Calculated properties

When cubic LiBeSb (space group No. 216) is calculated with PBEsol on HSE06 bands + spin-orbit coupling, the orientation-averaged electron mobility at 300 K is 290.9 cm2/V·s and the p-type carrier mobility at 300 K (orientational average) is 518.5 cm2/V·s.